Computed values

We ran HSE06 on Ir5Se6Br3 (space group P1) and found that its calculated energy gap is 1.01 eV.

When Pt2CuAl (space group I4/mmm, No. 139) is calculated with r²SCAN, the calculated energy gap is 0.00 eV.